Calculated properties

With HISS, we obtain for the (001) face of CsTeSe₃ in #14 (d_slab = 6.5 Å) an IP of 4.4 eV.